First-principles data

When CCHCHCCCO adsorbed on Ir(211) is calculated with rev-vdW-DF2 (remark: this method missed its lab check), the reaction energy to form it from the gases CH4, H2O and H2 is 6.71 eV.
We ran optB88-vdW//rev-vdW-DF2 on the reaction Rh(acac)(cod)* + O* → Rh(CH3C(O)CHC(CH2)O)(cod)* + OH* on Rh(211) (acac: acetylacetonate, cod: 1,5-cyclooctadiene) (remark: this method puts whole depositions too far uphill) and found that its energy of reaction with all species adsorbed separately is -1.03 eV.